{"formula": "clean Co(0001) single-crystal surface", "case": "ordered monolayer of the alkyne C8H6 (R-C≡CH → RCC* + ½ H2, R = phenyl), areal density 3.17 nm⁻², 1-molecule supercell", "xc": "optB88-vdW on rev-vdW-DF2 geometries", "remark": "not checked against measurements", "reaction energy per molecule (from the uncoated surface and the gas, negative if favourable) [eV]": -2.36}
{"formula": "polar Pca2₁ HfO2 with cation-site fractions of 3.12% Sr and 6.25% Nb", "case": "stress-free, one SQS (Hf29Nb2SrO64), homogeneous switching, polar layers become spacers and spacers become polar", "xc": "GGA-PBEsol", "remark": "not checked against measurements", "energy of the reversed state relative to the start, with the dopants left in place [meV per formula unit]": -0.9, "spontaneous polarization (half the charge switched along c) [μC/cm²]": 54.4}